compound; method; remark; result
crystalline MoTiN2 on amorphous ZrO2 with 7 O/nm² between them; r2SCAN; a learned potential made the glass; vacuum WF of the gate electrode with the dielectric removed 6.467 eV
Al0.8125Ga0.1875As/GaAs0.375P0.625 on GaAs(001); HSE06 + SOC; -; "band offset CBM(second layer) − CBM(first layer) 0.019 eV; band offset VBM(first layer) − VBM(second layer) -0.304 eV; theoretical Eg(first layer) 1.967 eV; theoretical Eg(second layer) 1.682 eV"
Ga0.1875Al0.8125P/Al0.3125Ga0.6875As0.0625P0.9375, strained to GaP (001); HSE06 + SOC; -; "band offset CBM(second layer) − CBM(first layer) 0.302 eV; band offset VBM(first layer) − VBM(second layer) -0.360 eV; theoretical Eg(first layer) 2.208 eV; theoretical Eg(second layer) 2.150 eV"
Fm-3m PtSn2(110) on P31c Si3N4(10-10); r2SCAN+rVV10; -; "closest atomic contact across the interface 2.08 Å; interface dipole barrier -0.49 eV"